Calculated properties

Crystal; Case; Theory; Remark; Work of adhesion (between the lower CoSi and the Ru) [J/m²]
the B20 CoSi(001) / 4 atomic planes of hcp Ru(0001) / B20 CoSi(001) junction; listed from the bottom up, matched at 5:15:5 surface cells, strained by up to 1.7%, each crystal's close-packed rows turned from the last one's by 3° then 3°; DFT-PBEsol; "the same calculation in r2SCAN missed its lab check; an idealized interface"; 4.01